{"compound": "PtCd3", "space_group": "C2/m", "method": "LDA", "electronic density of states near the Fermi level (within about 0.2 eV) [states/eV per atom]": 0.351, "mean magnitude of the group velocity on the Fermi surface [10⁵ m/s]": 8.826}
{"compound": "Rh3Ir", "space_group": "Pm-3m", "method": "OFR2", "electronic density of states near the Fermi level (within about 0.2 eV) [states/eV per atom]": 1.240, "mean magnitude of the group velocity on the Fermi surface [10⁵ m/s]": 5.199}